DFT results

compound	system	functional	remark	result
V_O near the a-La2O3/a-SiO2 interface	depth 4.9 Å from interface 1 into amorphous La2O3, site bonded to 4 La, EF at VBM(a-La2O3), relative to gas-phase O2 molecules	HSE	one site in one model; includes a wider rearrangement of the stack; not converged with the cell's size; a lower structure may be missing; not checked against measurements	defect formation energy E_f for q = +2 -2.06 eV
Rh(cod) adsorbed on Rh(100)	cod: 1,5-cyclooctadiene	optB88-vdW//rev-vdW-DF2	the same calculation in rev-vdW-DF2 missed its lab check	ΔEf (vs. Rh(s), CH4(g), H2(g)) 6.17 eV
CH3CHI adsorbed on Ir(111) precovered with 1.9 hfac per nm²	1.61 nm² cell, hfac: hexafluoroacetylacetonate	RPBE//rev-vdW-DF2	the same calculation in rev-vdW-DF2 missed its lab check on clean surfaces	formation energy (gas-phase references: CH4, HI, H2) 2.86 eV
extra oxygen atom in an interstitial position near the SiO2/SiC(11-20) boundary (4H polytype)	0.0 Å deep in a-SiO2 from interface 1, 3 Si bonded in charge state +2, 2 Si bonded in charge state -2, EF = VBM of 4H-SiC, O2-molecule chemical potential	HSE	one site in one model; the defect moves or rebonds away from this site; not checked against measurements	defect formation energy E_f for q = -1 2.66 eV; defect formation energy E_f for q = -2 4.59 eV
V_As defect in the vicinity of the interface between HfO2 and the In-terminated (001) surface of InAs	5.0 Å into the InAs from interface 1, the upper cation-terminated (001) face of InAs against HfO2, at a site bonded to 4 In, Fermi level at the VBM of InAs, against grey As	r²SCAN	one site in one model; the defect moves or rebonds away from this site; not converged with the cell's size; not checked against measurements	defect formation energy E_f for q = -3 4.79 eV
SiH2I/CoSi(100) (Co/Si termination, acac precoverage 2.6 × 10¹⁴ cm⁻²)	1.56 nm² cell, acac: acetylacetonate	optB88-vdW//rev-vdW-DF2	the same calculation in rev-vdW-DF2 missed its lab check on clean surfaces	formation energy (gas-phase references: SiH4, HI, H2) -1.40 eV
CH3CHCH3 adsorbed on Al-terminated Ni2Al3(10-11)	-	r²SCAN+rVV10//rev-vdW-DF2	the same calculation in rev-vdW-DF2 missed its lab check	ΔE_form (ref. CH4(g) and H2(g)) 1.22 eV
F on O's site in amorphous In-Ga-Zn oxide (In:Ga:Zn = 1:3:2)	at an O site originally bonded to Ga at 1.85 Å, Ga at 1.87 Å, Ga at 1.89 Å, Fermi level at the conduction band minimum, against ½F2 and ½O2	HSE06 (relaxed in HSE06)	a learned potential made the glass; not checked against measurements; one site in one model	E^f (q = +1) 0.71 eV
a Ge vacancy near the interface of SiO2 on Si0.75Ge0.25(110) strained to Si	4.6 Å into the Si0.75Ge0.25 from interface 2, at a site bonded to 4 Si, Fermi level at the VBM of Si0.75Ge0.25, against Ge	HSE	one site in one model; a nearby site is lower; a lower state of another sort isn't counted; not checked against measurements	defect formation energy E_f for q = 0 3.64 eV
Si on Al's site near the interface of amorphous Al2O3 on amorphous InGa3Zn2O8	1.2 Å into the amorphous Al2O3 from interface 2, at a site bonded to 4 O, Fermi level at the VBM of amorphous InGa3Zn2O8, against Si and fcc Al	r²SCAN	one site in one model; not checked against measurements	defect formation energy E_f for q = +1 -1.76 eV
additional Ta atom adsorbed on the Al-terminated (110) surface of Al3Ta carrying 17.9 preadsorbed Ta per nm²	1.4 nm² surface supercell	rev-vdW-DF2	this method missed its lab check on clean surfaces	formation energy with solid elemental Ta as reference 0.22 eV; coverage-induced change in adsorption energy from the clean surface (positive if weaker) -1.98 eV
interstitial F in amorphous In-Ga-Zn oxide (In:Ga:Zn = 5:1:6)	mean over 3 sites with 2 Zn around the defect's anion, Fermi level at the conduction band minimum, against ½F2	HSE	a learned potential made the glass; not checked against measurements	E^f (q = -1) -2.90 eV
interstitial H in amorphous Sn-Zn oxide (Sn:Zn = 2:1)	mean over 6 sites with 1 Sn around the site, Fermi level at the conduction band minimum, against ½H2	HSE	a learned potential made the glass; not checked against measurements	E_f (q = -1, hydride only at q = -1) 1.35 eV
V_O defect in the vicinity of the interface between Al2O3 and the In-terminated (001) surface of InP	0.1 Å into the amorphous Al2O3 from interface 1, the upper cation-terminated (001) face of InP against Al2O3, at a site bonded to 1 Al + 2 In, Fermi level at the VBM of InP, against O2 molecules	HISS	one site in one model; includes a wider rearrangement of the stack; not converged with the cell's size; not checked against measurements	defect formation energy E_f for q = +1 4.26 eV
atomic H adsorbed on Al/Rh-terminated RhAl(110) precovered with 3.0 PF3 per nm²	1.01 nm² cell	r²SCAN+rVV10//rev-vdW-DF2	the same calculation in rev-vdW-DF2 missed its lab check on clean surfaces	formation energy w.r.t. H2 gas -0.59 eV; coverage-induced change in adsorption energy from the clean surface (positive if weaker) 0.01 eV
Ge on Si's site near the interface of pseudomorphic Si0.5Ge0.5 on Si(001)	7.5 Å into the Si from interface 1, at a site bonded to 4 Si, Fermi level at the VBM of Si0.5Ge0.5, against Ge and Si	HISS	one site in one model; not checked against measurements	defect formation energy E_f for q = 0 0.01 eV
F interstitial in low-density amorphous InGaZnO4 (5.53 g/cm³)	site where it relaxes to a fluoride ion in the -1 charge state, F coordinated to Zn (2.00 Å) and In (2.06 Å), Fermi level at the CBM, relative to ½F2	r²SCAN	a learned potential made the glass; not checked against measurements; one site in one model	E^f (q = -1) -3.86 eV
an interstitial O2 molecule in amorphous In-Ga oxide (In:Ga = 1:5)	at a site beside a void where it rests at charge 0 as a triplet O2 molecule, with O bonded to In at 2.55 Å, and O bonded to no metal, Fermi level at the conduction band minimum, against O2 gas	HSE	a learned potential made the glass; not checked against measurements, and a related check on crystals missed; without dispersion; one site in one model; includes a lasting rearrangement of the glass	E^f (q = 0) 1.51 eV
missing O atom near the interface of noncrystalline Al2O3 with the β-Ga2O3(-201) surface	1.1 Å into the amorphous Al2O3 from interface 1, at a site bonded to 3 Al, Fermi level at the VBM of β-Ga2O3, against O2 molecules	r²SCAN	one site in one model; not checked against measurements	defect formation energy E_f for q = +1 4.35 eV; defect formation energy E_f for q = 0 6.87 eV
SiH2I on Si-terminated tetragonal WSi2(112) with 4.0 N(CH3)2 nm⁻² preadsorbed	1.24 nm² surface supercell	optB88-vdW//rev-vdW-DF2	the same calculation in rev-vdW-DF2 missed its lab check on clean surfaces	formation energy (gas-phase references: SiH4, HI, H2) -1.32 eV
CH3CH2O* on Cl-precovered Ru(0001), 5.9 Cl nm⁻²	1.02 nm² surface supercell	RPBE//rev-vdW-DF2	the same calculation in rev-vdW-DF2 missed its lab check on clean surfaces	formation energy (gas-phase references: CH4, H2O, H2) 2.42 eV; coverage-induced change in adsorption energy from the clean surface (positive if weaker) 0.59 eV
Al(C2H5) adsorbed on the Al/Ru-terminated RuAl(110) surface	-	RPBE//rev-vdW-DF2	the same calculation in rev-vdW-DF2 missed its lab check	ΔEf (vs. Al(s), CH4(g), H2(g)) 0.35 eV
fluorine interstitial (F_i) in a-In-Ga-Zn-O with In:Ga:Zn = 2:1:1	at a site where it sits at charge -1 as a fluoride ion, F bonded to In at 2.14 Å, Zn at 2.26 Å and Ga at 2.30 Å, EF at the CBM, referenced to ½F2	HSE	a learned potential made the glass; not checked against measurements; one site in one model; includes a lasting rearrangement of the glass	E^f (q = -1) -3.03 eV
interstitial-type O defect near the boundary of non-crystalline HfO2 on non-crystalline In3GaZn2O8	5.8 Å into the amorphous In3GaZn2O8 from interface 2, bonded to 1 O at charge +2, bonded to 1 Ga + 2 In + 1 Zn at charge -2, Fermi level at the VBM of amorphous In3GaZn2O8, against O2 molecules	HISS	one site in one model; the defect moves or rebonds away from this site; not converged with the cell's size; its depth differs with its charge; not checked against measurements	defect formation energy E_f for q = +1 0.02 eV